Crystal; Space group; Case; Method; Remark; Result
Rh(111) with no preadsorbed species; -; "band of the rock of CH3 bonded to N (the 3rd highest in wavenumber of 3 such; one mode per cell) at the reacting site before the step NMe2* + H* → HNMe2 (earlier: HNMe2 dissociates at a bond to H), 1.0 nm² surface cell"; GGA-PBEsol; not checked against measurements; IR band intensity per simulation cell (electric field along the surface normal) 0.0 km/mol
wurtzite GaN with 12.5% Sr and 12.5% Zr on the cation sublattice; -; zero external stress, single Ga36Sr6Zr6N48 SQS cell, lowest-lying free (unconstrained) switching path found, 48-f.u. cell; DFT-LDA; not checked against measurements; ferroelectric switching barrier 68.6 meV per formula unit
near-interface Si dangling bond (N3 backbonds) + SH, Si3N4 on polar GaN; -; a-Si3N4/GaN(000-1) N-face, interface 2, 5.1 Å into the a-Si3N4; HISS; "one site in one model; a metastable level in HSE06; a lower structure may be missing; the defect moves or rebonds away from this site; the carrier is trapped on other atoms nearby; the same calculation in HSE06 missed its lab check"; +1/0 CTL relative to the GaN VBM 1.50 eV
diamond (111) slab with every top-layer C capped by a single H; -; "band of the skeletal bend at N bonded to two C and Hf (mixed with the skeletal bend at Hf bonded to C and three N; symmetric Hf-N stretch of N bonded to two C and Hf; one mode per cell) at the reacting site after the step C-H* + Hf(NMe2)4 → C-Hf(NMe2)3* + HNMe2, 0.9 nm² surface cell"; rev-vdW-DF2; "not checked against measurements; the product may have lower forms"; IR band intensity per simulation cell (electric field along the surface normal) 2.2 km/mol
In-Ga-Zn oxide (amorphous, 2:3:1 metal atomic ratio); -; O atom (neighbours Ga at 1.84 Å (which has 4 O), Ga at 1.89 Å (5 O), Zn at 1.94 Å (4 O)), defect-free quenched configuration #3, spectral broadening 1 eV, measured ZnO peak used as the energy calibration standard; r²SCAN with a full core hole; "not checked against measurements; a learned potential made the glass"; "peak absorption cross section at the oxygen K edge (1st peak out of 3) 1.59 Mb; O K-edge XAS peak cross-section (peak 2 of 3) 0.54 Mb; O K-edge absorption cross section at the 3rd of 3 peaks 0.43 Mb"
interstitial H in amorphous In-Mg oxide (In:Mg = 5:1); -; charge +1, as a hydroxyl whose O is bonded to Mg at 2.06 Å, In at 2.16 Å, In at 2.16 Å, with the next O 1.41 Å from H; r2SCAN meta-GGA; "a learned potential made the glass; this method's wavenumbers just missed their lab check"; "O-H stretching mode frequency (harmonic) 2166 cm^-1; interatomic distance of the O–H bond 1.044 Å; Bader charge of the hydrogen atom 0.62 e"
a regular O atom near the interface of SiO2 on Si0.5Ge0.5(001) strained to Si; -; 0.5 Å into the amorphous SiO2 from interface 1, total charge +1, reaction: H in a bond of the channel → H on the interface's O; HISS; "one path at one site in one model; the reactants have a lower arrangement; not checked against measurements"; "ΔE‡ (forward) 1.61 eV; ΔE_rxn 0.14 eV"
ZnF2(110); -; reaction Zn(OH)* + F* + H2O(g) → Zn(OH)2* + HF(g) at a top Zn atom (originally bonded to 5 F), 1.65 nm² cell; r²SCAN+rVV10; not checked against measurements; reaction energy ΔE for taking up the ligand 0.14 eV
In-Ga-Zn oxide (amorphous, 3:2:1 metal atomic ratio); -; Ga atom (bonded to 4 O at 1.82 to 1.89 Å), sample 8, generated by quenching, no defect introduced; LAK on r²SCAN geometries; "such values missed their lab check; a learned potential made the glass"; NQCC C_Q for Ga-71 10.6 MHz
zirconium(IV) silicate; I41/amd; Ru interstitial defect, using elemental reference phases for the atomic chemical potentials; HSE06 hybrid DFT; "a lower state may be missing; a hybrid suits this metal reservoir poorly; not checked against measurements"; "defect formation energy with E_F halfway between the VBM and CBM 4.23 eV; equilibrium charge state for a mid-gap Fermi level 2 e; ΔE_f(q = +4) with the Fermi energy at the VBM -4.52 eV; ΔE_f(q = +3) with the Fermi energy at the VBM -4.04 eV; ΔE_f(q = +2) with the Fermi energy at the VBM -2.23 eV; ΔE_f(q = +1) with the Fermi energy at the VBM 1.80 eV"
moly disilicide; I4/mmm; vacancy-assisted Mn migration, occupying the Mo lattice site, associated with a missing Mo atom; RPBE on r²SCAN geometries; "not checked against measurements; an upper bound; a lower path may be missing; activation energies built on it missed their lab check"; "barrier to migration parallel to the (001) plane 5.80 eV; highest transition-state energy among the impurity hops, referenced to the ground-state impurity–vacancy complex 4.29 eV"
HfO2/SiO2/(001) Si heterostructure; -; "O atom (bonded to 2 Si at 1.60 to 1.75 Å with an angle of 160°; 3.3 Å from the defect's centre; 0.1 Å into the Si from the Si/SiO2 interface at the channel's upper face) at interstitial H (charge -1; 0.9 Å into the Si from the Si/SiO2 interface at the channel's upper face) in a stack"; HSE06 ΔSCF; "atoms' shifts narrowly missed their lab check; one small model of the interface; includes this model's interface dipole"; O 1s XPS peak shift on the binding-energy scale, measured from the mean position inside the defect-free amorphous SiO2 covering the top of the channel -2.44 eV
3-layer stack of MoSi2N4 in AbBcBbA BcCaCcB AbBcBbA stacking; -; atomic planes listed from the bottom, A/B/C for anions and a/b/c for cations; optB86b-vdW; "not checked against measurements; this method probably binds layers somewhat too strongly"; binding energy per interface between layers 26.86 meV/Å^2
slab model of the antipolar orthorhombic Pbca ZrO2 (211) surface (free-standing, 5 cation layers); -; 4 O replaced with 4 NH per face per 91 Å² surface unit cell, indices based on a 10.1 × 5.3 × 5.1 Å unit cell; one-shot HSE06 on r²SCAN+rVV10 orbitals and geometries; "not checked against measurements; sensitive to the arrangement of H"; ionization potential change ΔI compared with the bare slab (bulk valence band top to vacuum level, both faces averaged) -0.88 eV
amorphous Ga2O3; -; O atom (bonded to 3 Ga at 1.81 to 2.15 Å), sample 6, generated by quenching, no defect introduced; r²SCAN with semicore states; "such values missed their lab check; a learned potential made the glass"; ¹⁷O quadrupole coupling constant (C_Q) 3.59 MHz
Rh/Ag(111) (single adatom, B step, triangular microfacet); -; -; GGA-PBEsol; the adatom is metastable, as it's lower once it enters or rearranges the surface; adatom energy at the step bottom relative to the terrace -1.051 eV
Ru(0001) with no preadsorbed species; -; "band of the C-H stretch of CH2 bonded to three Ru (the lower in wavenumber of 2 such; one mode per cell) at the reacting site after the step Me* → CH2* + H* (earlier: Me is adsorbed alone), 1.0 nm² surface cell"; r²SCAN+rVV10; "not checked against measurements; the product may have lower forms"; IR band intensity per simulation cell (electric field along the surface normal) 0.0 km/mol
InGaZnO4 in a low-density amorphous state at 5.53 g/cm³; -; random O atom, no defects introduced; LAK with a full core hole on r²SCAN geometries; "such values missed their lab check; a learned potential made the glass"; "mean O K-edge NEXAFS onset of the 10 sites having 1 In, 1 Ga and 1 Zn as bonded neighbours (threshold of 0.25 Mb, spectra broadened by 1 eV and calibrated to the experimental peak of ZnO) 531.73 eV; mean O K-edge NEXAFS onset of the 4 sites having 1 In, 1 Ga and 2 Zn as bonded neighbours (threshold of 0.25 Mb, spectra broadened by 1 eV and calibrated to the experimental peak of ZnO) 532.36 eV; center of gravity of the O K-edge absorption from 528 to 548 eV (mean of 64 sites, 1 eV broadening, energy scale calibrated to the measured ZnO peak) 538.50 eV; O K-edge absorption centroid (528–548 eV, 1 eV broadening, calibrated to the measured ZnO peak, minimum over 64 sites) 538.01 eV; centroid energy E_c of the O K-edge X-ray absorption spectrum (integration window 528–548 eV, 1 eV broadening, measured ZnO peak as energy calibrant, largest value for 64 sites) 538.98 eV; O K-edge centroid scatter (1σ, 64 sites) 0.21 eV"
interfacial diffusion of S at the Ir(111)/TaN(0001) coincidence interface with N-terminated WC-type TaN; -; 16:13 heterointerface supercell, azimuthal angle 13.9°, misfit strain of 2.7% and 2.7% accommodated in TaN; GGA-PBEsol; "the same calculation in r2SCAN missed its lab check; an idealized interface"; "migration energy of the S–vacancy pair on Ir sites along [-101] 2.62 eV; migration energy of the S–vacancy pair on Ir sites along [1-21] 2.62 eV; migration activation energy E_m of interstitial(cy) S parallel to [-101] 1.90 eV; migration activation energy E_m of interstitial(cy) S parallel to [1-21] 1.90 eV"
In-Ga-Zn oxide (amorphous, 3:1:1 metal atomic ratio); -; "In atom (bonded to 5 O; 3.82 Å from the defect) at an O vacancy (charge 0; the missing O was bonded to 2 In, 1 Ga and 1 Zn; nearest metals Ga at 1.4 Å, In at 2.0 Å, In at 2.2 Å, Zn at 2.6 Å and Ga at 3.2 Å)"; r2SCAN meta-GGA; "such values missed their lab check, which had only other elements; a learned potential made the glass; it may ionize in a larger cell; the sign means little, as η is near 1"; "¹¹⁵In nuclear quadrupole coupling constant (C_Q) 296 MHz; asymmetry parameter of the nuclear quadrupole interaction 0.92"
amorphous indium-zinc oxide (2:1 In:Zn); -; "O atom (neighbours In at 2.07 Å (which has 6 O), In at 2.17 Å (6 O), In at 2.18 Å (5 O), In at 2.30 Å (5 O); 3.93 Å from the defect) at an O vacancy holding one H (charge -1; as H on metal; the missing O was bonded to 4 In; nearest metals In at 2.0 Å, In at 2.2 Å, In at 2.3 Å, In at 2.6 Å and Zn at 3.5 Å)"; r2SCAN meta-GGA; "such values missed their lab check; a learned potential made the glass; it may ionize in a larger cell; metals trap two of the electrons, and in HSE06 such forms are almost never as stable as charge +1"; "¹⁷O quadrupole coupling constant (C_Q) -2.23 MHz; asymmetry parameter of the nuclear quadrupole interaction 0.54"
SiO2 (amorphous, OH coverage 4.1 nm⁻²); -; "reaction O-H* + O-Al(OMe)2* → (O)2Al(OMe)* + MeOH (later ligand exchange; following O-H* + Al(OMe)3 → O-Al(OMe)2* + MeOH; the grafted Al is bonded to one O and one OH of the surface), cell area 1.45 nm²"; HSE06-D3(BJ)//r²SCAN+rVV10; "not checked against measurements; one patch of a glass that a learned potential made"; "energy of reaction including desorption of the gaseous product 1.59 eV; reaction energy, separated-product limit, at the best site found 1.36 eV; reaction energy to the bound products, pre-desorption -0.12 eV; energy change on desorption of the product molecule (adsorbed → gas) 1.70 eV"
magnesium monoxide; Fm-3m; substitutional N on the O site, μ_tot(q = +2) = 1 μB, μ_tot(q = +1) = 2 μB; DD-r²SCAN; one charge is never the lowest (negative U); "(2+/+) charge transition level above the VBM 1.02 eV; (2+/+) charge transition level below the CBM 7.60 eV"
Ru2Al3; I4/mmm; freestanding nanowire (growth direction [110], diameter 0.44 nm), 5 atoms per unit cell, composition Al3Ru2; r2SCAN meta-GGA; magnetic here, unlike the bulk, perhaps spuriously; "average change in bond distances from the unrelaxed bulk cut to the optimized geometry -3.8 %; maximum transverse internuclear separation d_max in the wire 3.0 Å"